First-principles data

r2SCAN meta-GGA run on LiMgGa (Pnma) finished: width of the hyperbolic range of photon energy = 0.00 eV, chroma C* = 4, lightness L* = 86, redness a* = -2, yellowness b* = -3, least plasma energy over polarisations = 3.05 eV
r2SCAN meta-GGA run on Zr₅Sn₃Si (P6₃/mcm) finished: density = 7.28 g/cm³, energy above competing phases = -49 meV/atom, cohesive energy = 5.54 eV/atom, states at Fermi level = 0.52 per eV per atom
a learned potential, quasi-harmonic to first order, on a structure that the potential relaxed and DFT didn't run on MgIrZn₂ (I4/mmm) finished: mean linear thermal expansion at 300 K by a learned potential = 13.2 10⁻⁶/K, mean linear thermal expansion from 300 to 1000 K by a learned potential = 13.8 10⁻⁶/K, mean Grüneisen parameter at 300 K by a learned potential = 1.88, thermal pressure coefficient at 300 K by a learned potential = 5.08 MPa/K, thermal expansion along a at 300 K by a learned potential = 13.5 10⁻⁶/K, thermal expansion along b at 300 K by a learned potential = 13.5 10⁻⁶/K
r2SCAN meta-GGA run on ZnH₂C₄O₆ (C2) finished: formation energy = -1.0 eV per atom
HSE06 hybrid DFT run on RbMgBO3 (P213) finished: calculated band gap = 6.3 eV
r2SCAN+rVV10 run on Rb₃TaO₄ (P1̄) finished: formation energy = -2.4 eV per atom
the Bethe-Salpeter equation (on r2SCAN's bands) run on Na₂NbVN₄ (Pc) finished: binding energy of the lowest singlet exciton by the Bethe-Salpeter equation = 0.269 eV, separation of the lowest singlet from the first that isn't dark = 0.000 meV
r2SCAN+rVV10 run on SnBrF (P4/nmm) finished: volume = 21 Å³ per atom
DFT (PBEsol) run on HgInSbTe (R3m) finished: mean linear thermal expansion at 300 K in the full quasi-harmonic approximation by PBEsol = 6.0 10⁻⁶/K, share of the other modes' expansion at 300 K that stiffening modes cancel, by PBEsol = 44 %
HSE06 hybrid DFT run on FeRuP₈ (C2) finished: calculated band gap = 1.8 eV
r2SCAN+rVV10 run on CuSe (Pmmn) finished: formation energy = -0.1 eV per atom [measured: CuSe (P63/mmc): formation enthalpy -39.5 kJ/mol (298 K)]
r2SCAN, for the best-conducting or the mean polarisation run on MgTaN₂ (I4₁/amd) finished: energy of the lowest plasmon for the best-conducting or the mean polarisation = 2.40 eV